First-principles data

HSE06 run on ordered In0.2Ga0.8P0.4As0.6(1 0 0) surface [I-4m2, tetragonal], 6.0 Å slab finished: calculated minimum direct energy gap = 1.379 eV
PBEsol run on stannite-type copper zinc tin sulfide, substitutional yttrium impurity at the tin site (Y(Sn)), 1 out of 4 finished: energy of substitution = -2.83 eV
r2SCAN+SOC run on La3Ti2N6 (lanthanum titanium nitride) [I4/mmm, tetragonal], (1 0 1) surface plane, 7.7 Å slab (remark: doubtful: it includes the strain energy of another functional's geometry) finished: specific surface energy = 1.25 J/m²
SevenNet-l3i5 (machine-learned potential) run on Rb2MgCdF6 [Fm-3m] finished: polycrystalline shear modulus in the Voigt-Reuss-Hill approximation = 30.97 GPa, aggregate Young's modulus Y (VRH) = 79.53 GPa, C11 = 110.5 GPa, C12 = 36.75 GPa, C44 = 27.55 GPa, Hill-averaged Poisson ratio = 0.284
r²SCAN run on ordered Ga3.5Al0.5N3P [P3m1, trigonal], neutral interstitial aluminum (Al(i)), pure-element reservoirs, 48-atom supercell finished: energy of formation = 1.14 eV
PBEsol run on BaAl2Ga2O7 (barium aluminum gallium oxide) [P63/m, hexagonal] finished: vt (polycrystal) = 3.845 km s⁻¹, θD from elastic constants = 554.5 K
r²SCAN run on Ba2CaPt7B2 [C2/m], neutral Pt vacancy (12-fold site), 36-atom cell, from the pure elements finished: energy of formation = 1.68 eV
HSE06 run on Ga3AlBAs5 [Cm, monoclinic] finished: lattice parameter a = 12.88 angstrom, cell length b = 3.877 angstrom, lattice constant c = 9.541 angstrom, density ρ = 4.957 g/cc, average nearest-neighbour interatomic distance = 2.309 angstrom, β (conventional cell) = 119.0 °
MS1 run on B2 PdAl [Pm-3m] finished: V/N = 14.1 Å³/atom
HSEsol run on CoTi2Si2 [P4/mbm], (100) surface, 5.9 Å film finished: calculated E_gap = 0.00 eV
r2SCAN+rVV10 run on Rh5GaS8 (rhodium gallium sulfide) [F222, orthorhombic], substitutional selenium impurity at the sulfur site (Se(S)) (next to 1 Ga and 3 Rh), 1 out of 16 finished: density of states N(E) averaged over approximately EF ± 0.4 eV = 0.327 states/eV per atom
PBEsol run on UMn4P2 (uranium manganese phosphide) [P42/mnm, tetragonal], (0 0 1) surface plane, 8.9 Å slab (remark: doubtful) finished: density of states N(E) averaged over approximately EF ± 0.2 eV = 1.738 states/eV per atom
r2SCAN+D3(BJ) run on ordered W0.25Mo0.75S1.5Se0.5 [Imm2, orthorhombic], neutral hydrogen at an interstitial site (H(i)), 24-atom supercell (remark: doubtful) finished: net spin magnetic moment per cell = 0.123 μB, highest spin magnetic moment among all atomic sites = 0.043 μB
HSE06 run on LiSrP (lithium strontium phosphide) [P-6m2, hexagonal], (11-20) surface plane, 6.4 Å slab finished: calculated minimum direct energy gap = 0.688 eV
DD-r2SCANH run on YAlN2 (yttrium aluminum nitride) [Pna21, orthorhombic], substitutional lead impurity at the yttrium site (Pb(Y)), 1 out of 8 (remark: doubtful) finished: calculated max. energy gap near EF = 1.450 eV
r²SCAN run on Ag2HgSnS2Te2 [C2, monoclinic], substitutional indium impurity at the mercury site (In(Hg)), 1 out of 4 finished: lattice parameter a = 13.76 angstrom, cell length b = 6.133 angstrom, lattice constant c = 6.118 angstrom, mean distance between the dopant and its 4 nearest neighbours = 2.683 angstrom, change in cell volume per atom = 0.898 %
vdW-DF run on ordered Mg0.5Zn0.5O [I-42d, tetragonal], substitutional lithium impurity at the zinc site (Li(Zn)), doped with 12.5% lithium and biaxially strained by +0.75% in the (001) plane (remark: doubtful: the moment doesn't fit the electron count, so bands are partly filled on this k-mesh) finished: net spin magnetic moment per cell = 0.848 μB, highest spin magnetic moment among all atomic sites = 0.097 μB
PBEsol run on Ge3Si2C [P3m1, trigonal] finished: lattice parameter a = 3.705 angstrom, lattice constant c = 9.189 angstrom, density ρ = 4.349 g/cc, average nearest-neighbour interatomic distance = 2.189 angstrom, minimum distance between any two atoms = 1.982 angstrom
r2SCAN+D3(BJ) run on K2CdCl4 (potassium cadmium chloride) [C2/m, monoclinic] (remark: doubtful: it relaxed to a cell whose proportions differ from the given one's by over 8%) finished: electron effective mass m* = 0.46 m0
MS-B86bl run on Pd2Au4In3 intermetallic [C2/c, monoclinic], (0 0 1) surface plane, 10.2 Å slab finished: density of states N(E) averaged over approximately EF ± 0.2 eV = 0.288 states/eV per atom
PBEsol run on W2RuSe4 [P-1], Br substituting for Se (site 3 of 4), 1 in 16 finished: energy of substitution = 0.54 eV
r²SCAN run on HfPt2Cu intermetallic, (100) slab, film thickness ca. 8 Å, Miller indices {110} in the underlying tetragonal lattice, Ag substitution at the outermost Cu positions finished: density of states N(E) averaged over approximately EF ± 0.2 eV = 0.733 states/eV per atom
PBEsol run on HfHgGa2 intermetallic [C2/m, monoclinic] finished: density of states N(E) averaged over approximately EF ± 0.4 eV = 0.337 states/eV per atom
LDA run on L21 TaNi2Al(1 1 0) surface, 12.6 Å slab finished: density of states N(E) averaged over approximately EF ± 0.2 eV = 0.648 states/eV per atom